compound & space group & method & result \\
\hline
BaGa2Ge2O8 & C2/c & HSE06 hybrid DFT & computed electronic band gap 5.3 eV \\
GeSnTm & No. 63 & r2SCAN meta-GGA & DOS at the Fermi level (SOC included) 0.39 per eV per atom \\
Bi2O6W & No. 12 & r2SCAN meta-GGA & r2SCAN band gap before spin-orbit correction 2.40 eV \\
Cr5Rh & No. 65 & r2SCAN meta-GGA & R at λ = 450 nm 50 %; R at λ = 550 nm 51 %; R at λ = 633 nm 55 %; R at λ = 650 nm 55 % \\